Computed values

According to HSE06-D3(BJ)//r²SCAN+rVV10, the etch step H(g) → H (on the site's own Si), with the surface's Si-Si (the named bond) parted, which frees SiH2(OH)2 (the first reaction of H• near the Si-Si back bond of (*Si)SiH(OH)2) on Si(111), with one H on each top Si atom (1.15 nm² cell) (remark: this method missed its lab check on barriers; another bond may react more easily; its electronic state is in doubt; semilocal DFT tends to lower or remove radicals' barriers) has a barrier height for the reverse reaction of 1.37 eV. At the HSE06-D3(BJ)//r²SCAN+rVV10 with a ωB97M-V cluster correction level, the etch step (*O)SiF3 + HF(g) + H2O(g) → *OH + H2O(g) + SiF4(g) (HF breaking the last Si-O back bond, with H2O as the proton's relay; once the site has reacted with 2 HF) on a-SiO2 with a free-OH surface coverage of 1.4 groups/nm² (scission of the 1.59 Å bond at the Si with starting bonds Si-F 1.56, 1.57, 1.58 Å and Si-O 1.59 Å, in-plane cell area 1.45 nm²) (remark: r2SCAN+rVV10 missed its lab check on barriers; a higher saddle may lie on the way; one patch of a glass that a learned potential made; one site of one small amorphous model; the saddle covers only a later part of the step; the saddle covers only part of the step; the surface is metastable, as it has a lower form) shows a backward barrier from the surface-bound products of 0.53 eV. According to r²SCAN+rVV10, the reaction BH3(g) → BH2* + H* (dissociative adsorption; BH2 goes to the Ge atom and H to the Si atom) at the two atoms of one dimer (bare Ge and bare Si) on clean Ge(001)-(2×1) (2.56 nm² slab cell) (remark: this method missed its lab check on barriers; other bonds change too) has a reverse activation barrier Ea(rev) of 0.26 eV.